| formula | space group | case | functional | remark | result |
|---|---|---|---|---|---|
| Pb2Si3Ge5 | R3m | cell parameters taken from Sn2Si3Ge5 | DFT (LDA) | - | D(E) averaged from about 0.2 eV below to about 0.2 eV above E_F 0.141 states/eV per atom |
| InMnTi2 | Cmmm | - | BEEF-vdW | - | average volume per atom 16.3 Å3/atom |
| LiMgPtSb | F-43m | - | PET-OMAD-S (machine-learned potential) | - | ΔE_f -0.61 eV per atom |
| InPd3 | Pm-3m | +0.8% strain applied along the [110] axis | WC | - | average volume per atom 15.9 Å3/atom |
| ZrGa2 | Cmcm | - | DFT (r2SCAN) | - | ΔE_f -0.49 eV per atom |
| ZnV | P21/m | cell parameters taken from VCu | DFT (PBEsol) | - | electron-phonon coupling parameter 0.560; electronic mean free path at T = 300 K 3.389 nm |
| SrAgZn2Ga | Imm2 | - | DFT (PBEsol) | - | frequency of the lowest Γ-point optical mode (negative values denote imaginary frequencies) 40.51 cm⁻¹ |
| HgGeS | P3m1 | under biaxial strain of +1.2% in the (0001) plane | r2SCAN+rVV10 | without LO-TO splitting | highest optical phonon frequency at Γ 370 cm⁻¹ |
| Sn2CdZnP3As | P1 | under biaxial strain of +2% in the (001) plane | hybrid DFT (HSE06) | without LO-TO splitting | highest optical phonon frequency at Γ 343 cm⁻¹ |
| ZrBi2CaO6 | R-3 | - | DFT (PBEsol) | - | average volume per atom 15.1 Å3/atom |
| InTlBr2Cl | P1 | - | DFT (PBEsol) | - | electron band mass 0.38 mₑ |
| Cu2Zr8InMg | I4/mmm | - | DFT (r2SCAN) | - | a 4.487 Å; c-axis length 25.05 Å; volumetric mass density 6.559 g/cm³; average nearest-neighbour interatomic distance 3.001 Å |
| Al3GaPAs3 | Cm | - | DFT (r2SCAN) | - | average volume per atom 22.2 Å3/atom |
| AuGeAs | R3m | - | DFT (PBEsol) | - | bulk modulus K 63 GPa |
| Au2VNb | P4/mmm | under biaxial strain of -1.5% in the (110) plane | DFT (LDA) | - | D(E) averaged from about 0.2 eV below to about 0.2 eV above E_F 1.118 states/eV per atom; mean magnitude of the group velocity on the Fermi surface 3.251 10⁵ m/s |
| CoFe3B2 | Fmm2 | - | HSEsol | - | D(E) averaged from about 0.4 eV below to about 0.4 eV above E_F 0.308 states/eV per atom; spin polarization ratio near the Fermi energy -20.93 %; maximum spin magnetic moment on a single atom 3.008 μB; Fe2B–Co2B mixing energy (I4/mcm endmembers as reference) -10.35 meV atom⁻¹ |